DFT results

We ran vdW-DF-cx on C₃H₉In (P4₂/n) (at a pressure of 1.5 GPa) (remark: doubtful) and found that its reciprocal of the direction-averaged inverse hole effective mass is 1.536 m0.
We ran PBEsol on BaPbHf₂O₆ (Pmm2) (applied [001]–[010] shear of +2.25%) (remark: doubtful) and found that its reciprocal of the direction-averaged inverse hole effective mass is 1.586 m0.
When RuN₃O₃I (P6₃mc) is calculated with LAK (remark: doubtful), the reciprocal of the direction-averaged inverse hole effective mass is 3.534 m0.
We ran r2SCAN+D4 on C₇Cl₉N (Fdd2) (remark: doubtful) and found that its reciprocal of the direction-averaged inverse hole effective mass is 2.725 m0.
When MgBeCd₂Te₄ (P3m1) is calculated with HLE17, the reciprocal of the direction-averaged inverse hole effective mass is 0.447 m0.
When CdSiP₂ chalcopyrite ((001) plane strained biaxially by +1.5%) is calculated with r²SCAN, the reciprocal of the direction-averaged inverse hole effective mass is 0.287 m0, the elastic strain energy is 2.976 meV/atom and the mean in-plane stress (negative in compression) is 1.469 GPa. Measurements on unstrained CdSiP2 (chalcopyrite, I-42d) find a hole mass of 0.7 m_e.
When Rb₂SnH₅F (I4mm) (+1.5% strain applied along the [100] axis) is calculated with PBEsol, the reciprocal of the direction-averaged inverse hole effective mass is 0.970 m0, the median ħω of optical transitions is 7.086 eV, the elastic strain energy is 0.162 meV/atom and the axial stress under uniaxial loading (tensile positive) is 0.301 GPa.
When Ba₂ScTaO₆ (Pmm2) is calculated with PBEsol (remark: doubtful), the reciprocal of the direction-averaged inverse hole effective mass is 1.672 m0.
When ordered AcLu₂O₄I₀.₅Br₀.₅ (I4/mmm) is calculated with r²SCAN, the reciprocal of the direction-averaged inverse hole effective mass is 1.454 m0.
We ran LAK on HfRe₂S₃Se₂Te (Cm) ((001) plane strained biaxially by -2.4%) and found that its reciprocal of the direction-averaged inverse hole effective mass is 1.535 m0.
We ran r²SCAN on Al₃As₂Sb (P31m) and found that its reciprocal of the direction-averaged inverse hole effective mass is 0.286 m0.
We ran LDA on CH₆BF₄N₃ (R3m) (at a pressure of 3 GPa) and found that its reciprocal of the direction-averaged inverse hole effective mass is 2.842 m0.
We ran r²SCAN on MgCdZn4Se6 (P3m1) (-2.25% uniaxial strain along [1-100]) and found that its reciprocal of the direction-averaged inverse hole effective mass is 0.447 m0, its elastic strain energy is 2.605 meV/atom and its axial stress under uniaxial loading (tensile positive) is -1.458 GPa.
When Hg₃Bi₂S₂Cl₈ (C2/m) ((100) plane strained biaxially by -0.8%) is calculated with r2SCAN+D3(BJ), the reciprocal of the direction-averaged inverse hole effective mass is 1.686 m0, the elastic strain energy is 0.691 meV/atom and the mean in-plane stress (negative in compression) is -0.411 GPa.
We ran BEEF-vdW on C₈H₂Cl₄O₄ (C2/m) (at a pressure of 4.5 GPa) (remark: doubtful) and found that its reciprocal of the direction-averaged inverse hole effective mass is 3.665 m0.
When BaCu₂TiS₄ (I222) (at a pressure of 1.5 GPa) is calculated with LDA, the reciprocal of the direction-averaged inverse hole effective mass is 0.432 m0.